DFT results

- amorphous InGaZnO4 of low density (5.24 g/cm³), O atom (neighbours Ga at 1.81 Å (which has 4 O), Zn at 1.91 Å (4 O), In at 2.13 Å (5 O); 2.66 Å from the defect) at interstitial H (charge -1; as H on metal; nearest metals In at 1.8 Å, Zn at 2.7 Å, Zn at 2.7 Å, Ga at 2.9 Å and Ga at 3.3 Å): HSE06 on r²SCAN geometries (remark: such values missed their lab check; a learned potential made the glass; usually not the lowest form at this charge) ¹⁷O quadrupole coupling constant (C_Q) 4.91 MHz, EFG asymmetry parameter η 0.70